DFT results

Ho4NiGa12 (space group Im-3m) | r2SCAN meta-GGA | electrons per atom (filled shells, Ga 4p) 2.0 | band centre from the Fermi level (filled shells, Ga 4p) -3.56 eV
C10H10N4OS (space group P-1, triclinic) | r²SCAN+rVV10 | electrons per atom (filled shells, C 2p) 2.7 | band centre from the valence band top (filled shells, C 2p) -5.51 eV | electrons per atom (filled shells, H 1s) 0.6 | band centre from the valence band top (filled shells, H 1s) -6.48 eV | electrons per atom (filled shells, O 2p) 4.6 | band centre from the valence band top (filled shells, O 2p) -5.28 eV
Ag5 As1 Cl2 Se4 (space group Amm2, orthorhombic) | r²SCAN+rVV10 | electrons per atom (filled shells, Ag 4d) 9.9 | band centre from the valence band top (filled shells, Ag 4d) -3.07 eV | electrons per atom (filled shells, As 4s) 1.5 | band centre from the valence band top (filled shells, As 4s) -12.43 eV | electrons per atom (filled shells, As 4p) 2.9 | electrons per atom (filled shells, Se 4p) 4.6
I3 N1 Sr3 (space group C2/m, monoclinic) | r²SCAN+rVV10 | electrons per atom (filled shells, N 2p) 4.9 | band centre from the valence band top (filled shells, N 2p) -0.17 eV | electrons per atom (filled shells, I 5p) 5.7 | band centre from the valence band top (filled shells, I 5p) -3.18 eV
Al1 In1 La1 (space group Pnma, orthorhombic) | r2SCAN meta-GGA | electrons per atom (filled shells, In 5p) 2.1 | band centre from the Fermi level (filled shells, In 5p) -2.46 eV | electrons per atom (filled shells, Al 3p) 2.0 | band centre from the Fermi level (filled shells, Al 3p) -2.41 eV
Al2 Ir2 Mg1 Mn1 Ti2 (space group P-4m2, tetragonal) | r2SCAN meta-GGA | electrons per atom (filled shells, Ti 3d) 3.0 | band centre from the Fermi level (filled shells, Ti 3d) -2.33 eV | electrons per atom (filled shells, Mn 3d) 5.6 | band centre from the Fermi level (filled shells, Mn 3d) -3.11 eV | electrons per atom (filled shells, Ir 5d) 8.1 | band centre from the Fermi level (filled shells, Ir 5d) -3.53 eV
O9 Rh2 Se3 (space group P6_3/m, hexagonal) | r2SCAN meta-GGA | electrons per atom (filled shells, Rh 4d) 7.2 | band centre from the valence band top (filled shells, Rh 4d) -2.06 eV | electrons per atom (filled shells, Se 4p) 2.1 | band centre from the valence band top (filled shells, Se 4p) -5.78 eV | electrons per atom (filled shells, O 2p) 4.7 | band centre from the valence band top (filled shells, O 2p) -4.05 eV
K1 Pt2 Sb2 Th1 (space group P-3m1, trigonal) | r²SCAN+rVV10 | electrons per atom (filled shells, K 3p) 6.0 | band centre from the Fermi level (filled shells, K 3p) -14.52 eV | electrons per atom (filled shells, Th 6d) 2.5 | band centre from the Fermi level (filled shells, Th 6d) -2.98 eV | electrons per atom (filled shells, Th 5f) 0.6 | band centre from the Fermi level (filled shells, Th 5f) -1.92 eV
Al1 S2 Se1 Y4 (space group P2/m, monoclinic) | r2SCAN meta-GGA | electrons per atom (filled shells, S 3p) 4.7 | band centre from the Fermi level (filled shells, S 3p) -5.19 eV
Cd2 Cl7 Cs1 Rb2 (space group I4/mmm, tetragonal) | r²SCAN+rVV10 | electrons per atom (filled shells, Cs 5p) 6.0 | band centre from the valence band top (filled shells, Cs 5p) -5.87 eV | electrons per atom (filled shells, Rb 4p) 6.0 | band centre from the valence band top (filled shells, Rb 4p) -8.69 eV | electrons per atom (filled shells, Cd 4d) 10 | band centre from the valence band top (filled shells, Cd 4d) -6.59 eV
Ba2 Hg1 P1 Sb1 (space group P2_1/m, monoclinic) | r²SCAN+rVV10 | electrons per atom (filled shells, Sb 5p) 4.6 | band centre from the valence band top (filled shells, Sb 5p) -1.86 eV | electrons per atom (filled shells, P 3p) 4.8 | band centre from the valence band top (filled shells, P 3p) -1.64 eV
Pd1 Pt6 Sb1 (space group P4/mmm, tetragonal) | r2SCAN meta-GGA | electrons per atom (filled shells, Sb 5p) 3.0 | band centre from the Fermi level (filled shells, Sb 5p) -5.87 eV
Hf6 Sn2 Zn1 (space group P-62m, hexagonal) | r2SCAN meta-GGA | electrons per atom (filled shells, Sn 5p) 3.1 | band centre from the Fermi level (filled shells, Sn 5p) -2.79 eV
C4H8ClN (space group P2_1/c, monoclinic) | r²SCAN+rVV10 | electrons per atom (filled shells, Cl 3p) 5.7 | band centre from the valence band top (filled shells, Cl 3p) -0.50 eV
La9Co2In3 (space group P-3m1) | r2SCAN meta-GGA | electrons per atom (filled shells, In 5s) 1.3 | band centre from the Fermi level (filled shells, In 5s) -4.93 eV | electrons per atom (filled shells, In 5p) 2.4 | band centre from the Fermi level (filled shells, In 5p) -0.93 eV
Au4 Ge1 La2 Zn3 (space group P-4m2, tetragonal) | r2SCAN meta-GGA | electrons per atom (filled shells, La 5d) 2.3 | band centre from the Fermi level (filled shells, La 5d) -2.53 eV | electrons per atom (filled shells, La 4f) 0.2 | band centre from the Fermi level (filled shells, La 4f) -1.91 eV | electrons per atom (filled shells, Au 5d) 9.7 | band centre from the Fermi level (filled shells, Au 5d) -5.05 eV
FrZn2F6 (space group P-31m) | r2SCAN meta-GGA | electrons per atom (filled shells, Zn 3d) 9.8 | band centre from the Fermi level (filled shells, Zn 3d) -3.91 eV | electrons per atom (filled shells, F 2p) 5.7 | band centre from the Fermi level (filled shells, F 2p) -2.27 eV
CsK2RuCl8 (space group P2/m) | r²SCAN+rVV10 | electrons per atom (filled shells, Cl 3p) 5.4 | band centre from the Fermi level (filled shells, Cl 3p) -2.53 eV
O1 Sc4 (space group Cmce, orthorhombic) | r2SCAN meta-GGA | electrons per atom (filled shells, Sc 3d) 1.8 | band centre from the Fermi level (filled shells, Sc 3d) -1.20 eV | electrons per atom (filled shells, O 2p) 5.0 | band centre from the Fermi level (filled shells, O 2p) -6.57 eV
BaIn2Ge (space group Cmcm) | r2SCAN meta-GGA | electrons per atom (filled shells, Ba 5p) 6.0 | band centre from the Fermi level (filled shells, Ba 5p) -14.28 eV | electrons per atom (filled shells, In 5s) 1.2 | band centre from the Fermi level (filled shells, In 5s) -5.61 eV | electrons per atom (filled shells, In 5p) 2.2 | band centre from the Fermi level (filled shells, In 5p) -2.94 eV
C12H8ClNO5S (space group P-1, triclinic) | r²SCAN+rVV10 | electrons per atom (filled shells, N 2p) 1.8 | band centre from the valence band top (filled shells, N 2p) -7.81 eV | electrons per atom (filled shells, S 3p) 1.5 | band centre from the valence band top (filled shells, S 3p) -7.48 eV | electrons per atom (filled shells, Cl 3p) 5.1 | band centre from the valence band top (filled shells, Cl 3p) -2.98 eV
C6H7ClN2O3 (space group P2_1/c, monoclinic) | r²SCAN+rVV10 | electrons per atom (filled shells, N 2p) 2.6 | band centre from the valence band top (filled shells, N 2p) -7.20 eV | electrons per atom (filled shells, Cl 3p) 5.7 | band centre from the valence band top (filled shells, Cl 3p) -0.33 eV
Cl6 Ge2 Na1 Tl1 (space group C2/c, monoclinic) | r²SCAN+rVV10 | electrons per atom (filled shells, Cl 3p) 5.4 | band centre from the valence band top (filled shells, Cl 3p) -2.49 eV
Sb2 Si1 Ti6 (space group P-62m, hexagonal) | r2SCAN meta-GGA | electrons per atom (filled shells, Ti 3d) 3.0 | band centre from the Fermi level (filled shells, Ti 3d) -1.74 eV | electrons per atom (filled shells, Si 3p) 3.2 | band centre from the Fermi level (filled shells, Si 3p) -3.34 eV | electrons per atom (filled shells, Sb 5s) 1.5 | band centre from the Fermi level (filled shells, Sb 5s) -10.67 eV